| formula | space group | case | method | result |
|---|---|---|---|---|
| ordered In0.75Ga0.25P0.25Sb0.75 | R3m | phosphorus-site selenium, sublattice concentration 1/4 | PET-OMat-S (machine-learned potential) | substitution energy E_sub -0.6 eV |
| Y2GaTe | C2/c | - | DFT (LDA) | density of states within about 0.4 eV of the Fermi energy 0.604 states/eV per atom |